Computed values

| compound | system | functional | remark | avg. Bader partial charge, added F on 1 Ti [e] | mean F-Ti bond length for added F bonded to 1 Ti [Å] |
|---|---|---|---|---|---|
| reconstructed fluorinated rutile TiO₂(110) with terminal and bridging F, after replacing 5.2 O per nm² by 2 F each | 1.15 nm² surface cell | r2SCAN+rVV10 | a rebuilt layer, which a real surface needn't reach; sensitive to the slab's thickness | -0.57 | 1.745 |